Computed values

crystal  space group  case  functional  remark  ¹⁷O C_Q [MHz]  atomic spin population (Voronoi partitioning) [electrons]
baddeleyite-type HfO2  -  carbon-indium pair (CO–InHf), charge 0, spin 1/2, on the O site with 3 Hf at a mean 2.08 Å, about C1 symmetry, nucleus: O with 1 C at 1.45 Å and 2 Hf at 2.13 to 2.15 Å, 1.45 Å from the atom with the most spin  r2SCAN on HSE06 geometries  -  -8.07  0.070
α-Al2O3  No. 167  platinum replacing aluminum (PtAl), charge +2, spin 1/2, about C1 symmetry, nucleus: O with 3 Al at 1.92 to 2.11 Å and 1 Pt at 1.95 Å, 1.95 Å from the atom with the most spin  r2SCAN on HSE06 geometries  -  -5.61  0.047
monoclinic ZrO2  P21/c  C on O's site next to C on O's site, charge -1, spin 1/2, on the O site with 4 Zr at a mean 2.21 Å and the O site with 3 Zr at a mean 2.09 Å, about C1 symmetry, nucleus: O with 3 Zr at 2.06 to 2.13 Å, 4.9 Å from the atom with the most spin  r2SCAN on HSE06 geometries  this charge is never the stable one  -0.88  0.005